First-principles data

According to HSE06, BGa4P4Sb (space group No. 160) has a computed energy band gap of 0.0 eV.
According to mBEEF, a (10-10) slab of Sr3P2 (strontium phosphide) (space group No. 164) (t_film = 17.6 Å) has a computed energy band gap of 0.4 eV.
At the r²SCAN+SOC level, a (0001) slab of Hf3Mg3Zr (space group No. 176) (t_film = 7.4 Å) shows a computed energy band gap of 0.0 eV.
At the HSE06 level, a thin (10-11)-oriented layer of La3Y2 (slab thickness ca. 9 Å, Miller indices {733} referred to the underlying cubic lattice) shows a computed energy band gap of 0.0 eV.